Calculated properties

Calculations on missing O atom with H added, near the boundary of amorphous Al2O3 on amorphous InGa3Zn2O8 (d_int = 2.0 Å (in a-Al2O3, from interface #1)) with HSE06 (remark: one site in one model; the defect moves or rebonds away from this site; an unsure charge correction; a lower structure may be missing; the passivant doesn't stay bonded at the defect; includes a wider rearrangement of the stack; not checked against measurements) yield a passivation reaction energy (negative if exothermic) exchanging atoms with H2 molecules (Fermi level at mid-gap of amorphous InGa3Zn2O8) of -1.93 eV.
With HSE06, we obtain for an O vacancy with added H near the interface of amorphous HfO2 on amorphous SiO2 (1.5 Å into the amorphous SiO2 from interface 1) (remark: one site in one model; not checked against measurements) a passivation reaction energy (negative if exothermic) exchanging atoms with H2 molecules (Fermi level at mid-gap of amorphous HfO2) of -0.64 eV.
Calculations on a Si vacancy with added 3 H near the interface of SiO2 on 4H-SiC(11-20) (interface 1, depth 2.3 Å on the 4H-SiC side) with HISS (remark: one site in one model; the defect moves or rebonds away from this site; its rebonding leaves an atom further out short of a bond; not checked against measurements) yield a passivation reaction energy (negative if exothermic) exchanging atoms with H2 molecules (Fermi level at mid-gap of 4H-SiC) of -4.34 eV.
Calculations on a gallium dangling bond back-bonded to three N atoms with an H atom added, near the interface of Si3N4 on the polar faces of GaN (interface 1 (Si3N4 on Ga-polar GaN(0001)), 0.6 Å into the GaN) with r²SCAN (remark: one site in one model; a lower structure may be missing; not checked against measurements) yield a passivation reaction energy (negative if exothermic) exchanging atoms with H2 molecules (Fermi level at mid-gap of GaN) of -0.42 eV.
Calculations on an O vacancy complexed with added hydrogen near the interface of a Si4O5N2 film with its Si(001) substrate (d_int = 4.7 Å (in a-Si4O5N2, from interface #1)) with HISS (remark: one site in one model; the defect moves or rebonds away from this site; its rebonding leaves an atom further out short of a bond; not checked against measurements) yield a passivation reaction energy (negative if exothermic) exchanging atoms with H2 molecules (Fermi level at mid-gap of Si) of -1.05 eV.
Calculations on Mg on Ga's site with added H near the interface of pseudomorphic Al0.25Ga0.75N on GaN(0001) (4.0 Å into the Al0.25Ga0.75N from interface 1, the Ga face, (0001), of GaN against Al0.25Ga0.75N) with HISS (remark: one site in one model; not checked against measurements) yield a passivation reaction energy (negative if exothermic) exchanging atoms with H2 molecules (Fermi level at mid-gap of GaN) of -0.09 eV.
With HISS, we obtain for an O vacancy with added 2 H near the interface of SiO2 on Si0.75Ge0.25(001) strained to Si (0.3 angstroms inside the Si0.75Ge0.25 from interface 1) (remark: one site in one model; not checked against measurements) a passivation reaction energy (negative if exothermic) exchanging atoms with H2 molecules (Fermi level at mid-gap of Si0.75Ge0.25) of -0.62 eV.
With HSE06, we obtain for a gallium dangling bond back-bonded to three N atoms with an H atom added, near the interface of Si3N4 on the polar faces of Al0.25Ga0.75N (site in Al0.25Ga0.75N, distance to interface 1 = 0.6 Å, Al0.25Ga0.75N(0001) metal face next to Si3N4) (remark: one site in one model; a lower structure may be missing; not checked against measurements) a passivation reaction energy (negative if exothermic) exchanging atoms with H2 molecules (Fermi level at mid-gap of Al0.25Ga0.75N) of -0.19 eV.